{"formula": "Ti2NbAlC2", "sg": "P3m1", "case": "at 6 GPa", "xc": "PBE", "(V − V_0)/V_0 [%]": -3.279}
{"formula": "D022 niobium trialuminide", "case": "under 3 GPa pressure", "xc": "PBE", "(V − V_0)/V_0 [%]": -2.229}
{"formula": "Sn2GeSi", "sg": "P-4m2", "case": "at 4.5 GPa", "xc": "PBEsol", "(V − V_0)/V_0 [%]": -6.528}
{"formula": "Ag3Sn", "sg": "P-6m2", "case": "at 2.5 GPa", "xc": "LDA", "(V − V_0)/V_0 [%]": -2.233}